1. C49-TiSi2 on top of Ge(111): r2SCAN with HSE06 band edges Ec − EF at the interface 0.646 eV, EF − Ev at the interface 0.00634 eV
2. film of TiSi2(111) (Fddd) on hexagonal Si3N4(10-10), coincidence cell 2: r2SCAN+rVV10 shortest film–substrate distance 1.73 angstrom, interfacial dipole shift -0.492 eV